PBEsol ΔSCF on r²SCAN+rVV10 geometries predicts that a C atom (in a molecule with no bond to the surface; bonded to H, 2 C and Hf; one of 10 alike) of intact adsorbed HfCp2Me2 on α-cristobalite SiO2(101) surface with 4.9 single silanol groups per nm² (coverage 0.61 per nm²) (remark: not checked against measurements) has a core-level C 1s binding-energy shift (relative to C bonded to H, 2 C and Hf in gaseous HfCp2Me2) of -0.41 eV.